Simulation summary

crystal	symmetry	system	functional	calculated widest gap in the density of states around EF [eV]	calculated energy gap between occupied and unoccupied states [eV]
Cd4Hg2S5Te	No. 21	neutral interstitial fluorine atom, 24-atom cell	MVS	1.736	0.000